Computed values

Ga2La2Se3Te [Pm] was studied in PET-OMat-S (machine-learned potential), where its transverse wave speed c_T in a polycrystalline solid equals 2.287 km s⁻¹ and its θ_D^el equals 254.3 K.
Cd2O4Zr [Imma] was studied in PBEsol, where its transverse wave speed c_T in a polycrystalline solid equals 2.414 km s⁻¹ and its θ_D^el equals 335.4 K.
Within PBEsol, Mg2In2BrCl5 [I4/mmm] is found to have a transverse wave speed c_T in a polycrystalline solid of 2.322 km s⁻¹ and a θ_D^el of 264.5 K.
FeNb9Ru2 [C2/m] was studied in PET-OMat-S (machine-learned potential), where its transverse wave speed c_T in a polycrystalline solid equals 2.592 km s⁻¹ and its θ_D^el equals 338.8 K.
Within PBEsol, Zn3Zr2TiN6 [C2/m] is found to have a transverse wave speed c_T in a polycrystalline solid of 3.277 km s⁻¹ and a θ_D^el of 489.8 K.
Within PBEsol, Mn2Sc3Zn [P4/mmm] is found to have a transverse wave speed c_T in a polycrystalline solid of 2.709 km s⁻¹ and a θ_D^el of 353.4 K.
Al3PAs2 [I-4m2] was studied in PBEsol, where its transverse wave speed c_T in a polycrystalline solid equals 3.561 km s⁻¹ and its θ_D^el equals 420.9 K.
AlBi3Ga3InSb2 [P1] was studied in PET-OMat-S (machine-learned potential), where its transverse wave speed c_T in a polycrystalline solid equals 1.853 km s⁻¹ and its θ_D^el equals 190.4 K.